formula  space group  system  method  formation energy [eV per atom]
PbCo6F14  R-3  -  r2SCAN+U  -2.30
CaRuO₄  No. 60  -  r2SCAN+rVV10  -1.85
Pr₂NiSn₆  No. 65  -  r²SCAN  -0.53
Zr₃Nb₂Ga₃C  No. 193  -  r²SCAN  -0.69
KIr₄Sb₁₂  No. 204  -  r2SCAN+rVV10  -0.41
Be3AlN3  P63/mmc  -  r²SCAN  -1.26
Hf₃Bi₂N₂  No. 166  -  r2SCAN+D4  -1.14
Zn₁₁InTe₈Se₄  No. 1  spin-restricted  r2SCAN+rVV10  -0.56
BaCrP  P4/nmm  -  r2SCAN+rVV10  -0.81
Cu₂CdO₄  No. 88  -  r2SCAN+U+rVV10  -0.86
BiAlO₃  No. 148  -  HSE06  -2.12
Sc₂Hf₄Ta₂C₇  No. 166  -  r²SCAN  -0.94